Compound; Space group; Functional; Result
BaScSe2; R-3m; HSE06; lowest zone-center optical phonon frequency (negative if imaginary) 104.5 cm^-1
IrB3; No. 187; PBEsol; volume 8 A^3/atom